Computed values

Ge solute at the Σ11 (113)/[1-10] symmetrical tilt grain boundary of bcc Mo, substituting for Mo 2.3 Å from the boundary plane, one solute atom per 0.99 nm² by DFT-r2SCAN (remark: this method missed its lab check) => E_seg vs. substitutional solute in bulk Mo (E_seg < 0: segregation favored) -0.43 eV